First-principles data

Ti2NbGe6 (001) surface (C222), 20.2 Å thick film by vdW-DF2 (remark: doubtful: it includes the strain energy of another functional's geometry) → E_surf 1.02 J/m^2
Y2ScGa6 (P6/mmm), (10-10) surface, 19.0 Å film by mBEEF (remark: doubtful: it includes the strain energy of another functional's geometry) → E_surf 1.12 J/m^2
Pb2SO4F2 (001) surface (C2/c), 4.1 Å thick film by hybrid DFT (HSE06) → E_surf 0.20 J/m^2
B2 VRu (110) surface (Pm-3m), 12.6 Å thick film by r2SCAN+SOC → E_surf 2.46 J/m^2
V4ZnGeC2 (P-6m2), (11-20) surface, 4.4 Å film by hybrid DFT (HSE06) (remark: doubtful: it includes the strain energy of another functional's geometry) → E_surf 2.47 J/m^2
CaMg4La5 (110) surface (P4/mmm), 11.1 Å thick film by hybrid DFT (HSE06) (remark: doubtful: it includes the strain energy of another functional's geometry) → E_surf 0.79 J/m^2
Hf2Mn3Ga (10-10) surface (P6_3/mmc), 4.2 Å thick film by HSEsol (remark: doubtful: it includes the strain energy of another functional's geometry) → E_surf 0.72 J/m^2
Ti2Zn5Si (100) surface (Pbam), 5.5 Å thick film by MACE-MPA-0 (machine-learned potential) → E_surf 1.64 J/m^2
CdHg2ZnS4 (11-20) surface (P3m1), 4.0 Å thick film by DFT (r2SCAN) → E_surf 0.25 J/m^2
Ni6Ge2Si (10-10) surface (P-62m), 16.7 Å thick film by hybrid DFT (HSE06) (remark: doubtful: it includes the strain energy of another functional's geometry) → E_surf 1.94 J/m^2
LaY2Ni4Zn2 (010) surface (C2/m), 6.2 Å thick film by DFT (r2SCAN) → E_surf 1.41 J/m^2
Sc5ZrP6 (010) surface (C2/m), 11.1 Å thick film by DFT (PBEsol) → E_surf 1.69 J/m^2
YPd2Ge2 (100) surface (I4/mmm), 8.4 Å thick film by optB88-vdW (remark: doubtful: it includes the strain energy of another functional's geometry) → E_surf 1.43 J/m^2
FeCo2Ni2 (110) surface (I4mm), 3.5 Å thick film by PET-OMat-S (machine-learned potential) → E_surf 2.45 J/m^2
WCo2Ni (100) surface (I-4m2), 7.1 Å thick film by vdW-DF-cx (remark: doubtful: it includes the strain energy of another functional's geometry) → E_surf 3.70 J/m^2
TiCoNi2Si2 (100) surface (P2_1/m), 11.4 Å thick film by mBEEF (remark: doubtful: it includes the strain energy of another functional's geometry) → E_surf 1.97 J/m^2
Au2Ag3 (Fdd2), (100) surface, 9.7 Å film by EAM (force field) (remark: doubtful: the cells may differ in a second way, such as a distortion that only some of them made, so their differences needn't come from the stated change) → E_surf 0.81 J/m^2
HfSb2 (101) surface (I4/mcm), 6.8 Å thick film by r2SCAN+SOC (remark: doubtful: it includes the strain energy of another functional's geometry) → E_surf 0.78 J/m^2
AgH3NBr (010) surface (P2_1/m), 5.9 Å thick film by rev-vdW-DF2 (remark: doubtful: it includes the strain energy of another functional's geometry) → E_surf 0.18 J/m^2
ZrPtPdIn (110) surface (F-43m), 6.9 Å thick film by hybrid DFT (HSE06) (remark: doubtful: it includes the strain energy of another functional's geometry) → E_surf 1.41 J/m^2
CaCuBi (110) surface (F-43m), 9.3 Å thick film by hybrid DFT (HSE06) (remark: doubtful: it includes the strain energy of another functional's geometry) → E_surf 0.73 J/m^2
LaNiCu2 (11-20) surface (R3m), 8.2 Å thick film by hybrid DFT (HSE06) (remark: doubtful: it includes the strain energy of another functional's geometry) → E_surf 1.19 J/m^2
RuIr8 (I4/mmm), (110) surface, 11.5 Å film by DFT (r2SCAN) → E_surf 3.10 J/m^2
HfNb2Si2 (100) surface (P4/mbm), 10.2 Å thick film by hybrid DFT (HSE06) (remark: doubtful: it includes the strain energy of another functional's geometry) → E_surf 2.90 J/m^2